MgZn3STe3 (Pmm2) | DD-RSH-CAM | calculated E<sub>g</sub>: 2.25 eV
Mo<sub>4</sub>Nb<sub>3</sub> (No. 160) | DFT (PBEsol) | lowest zone-centre optic mode frequency (negative when imaginary): 166.4 1/cm | ρ<sub>ph</sub>(300 K) in the ab plane: 5.514 micro-ohm cm | ρ<sub>c</sub> (phonon-limited, 300 K): 6.085 micro-ohm cm | dimensionless electron–phonon coupling λ<sub>el</sub>-ph: 0.266 | electron mean free path (EMFP) at room temperature: 15.25 nm
NbNi (No. 123) | AM05 | ρ<sub>0λ</sub> within the basal plane: 5.960 10⁻¹⁶ Ω m² | c-axis resistivity scaling figure of merit (ρ<sub>0λ</sub>): 6.175 10⁻¹⁶ Ω m²
tin diiodide (SnI<sub>2</sub>) (No. 156) | r²SCAN+rVV10 (remark: without LO-TO splitting) | ω<sub>max</sub>(Γ): 152 1/cm